{"formula": "a-SiO2 slab with a surface OH concentration of 4.1 per nm²", "case": "reaction O-H* + SiH(NMe2)3 → O-Si(NMe2)3* + H2 (first ligand exchange), 1.45 nm² cell", "xc": "HSE06-D3(BJ)//r2SCAN+rVV10", "remark": "not checked against measurements; includes a rearrangement after desorption; one patch of a glass that a learned potential made", "desorption energy of the gaseous product [eV]": -0.15}
{"formula": "slab of Si(111) whose top-layer atoms are each capped with one H", "case": "etch step (*Si)3Si• + SF4(g) → (*Si)3SiF + SF3(g) (the dangling bond taking F from SF4), 1.15 nm² cell", "xc": "HSE06-D3(BJ)//r2SCAN+rVV10 with a ωB97M-V cluster correction", "remark": "not checked against measurements; a structure isn't fully relaxed; its electronic state is in doubt", "desorption energy of the gaseous product [eV]": 0.23}